DFT results

α-cristobalite SiO2(101) with 4.9 single silanols per nm², band of the O-H stretch of hydrogen-bonded OH bonded to Hf and Si (mixed with the O-H stretch of hydrogen-bonded OH bonded to Si; one mode per cell) at the reacting site after the step O-HfI3* + H2O → O-HfI2(OH)* + HI (earlier: HfI4 binds at O-H and loses I as HI), 1.6 nm² cell / PBEsol (remark: not checked against measurements; the product may have lower forms; rough, from few k-points) / infrared intensity (per cell, summed over both in-plane directions): 2500 km/mol